Calculated properties

We ran r²SCAN on Au1 Co1 Pd2 (P4/mmm) and found that its density of states within about 0.2 eV of the Fermi level is 0.757 states/eV per atom, its mean Fermi velocity is 4.400 10⁵ m/s, its spin polarisation near the Fermi level is -62.54 % and its largest spin moment on one atom is 2.214 μB.
We ran SCAN on NbPd2 (I4/mmm) and found that its density of states within about 0.2 eV of the Fermi level is 0.507 states/eV per atom and its mean Fermi velocity is 4.246 10⁵ m/s.